When an O atom (bonded to 1 Ga and 2 Zn; to 2 Ga and 2 Zn without the defect; 3.28 Å from the defect) at interstitial H (charge +1; as a hydroxyl; nearest metals Zn at 2.5 Å, Zn at 2.5 Å, In at 2.8 Å, Zn at 3.4 Å and In at 3.5 Å) in amorphous InGaZnO4 of low density (5.53 g/cm³) is calculated with HSE06 on r2SCAN geometries (remark: such values missed their lab check; a learned potential made the glass), the quadrupole coupling C_Q of ¹⁷O is 3.35 MHz.